Computed values

We ran LDA on 1T-HfS2 (+2.25% shear strain between [1-100] and [0001]) and found that its directionally averaged hole effective mass (harmonic mean) is 0.625 m_e, its ΔE vs. the undeformed cell is 0.570 meV/atom and its τ is 0.359 GPa.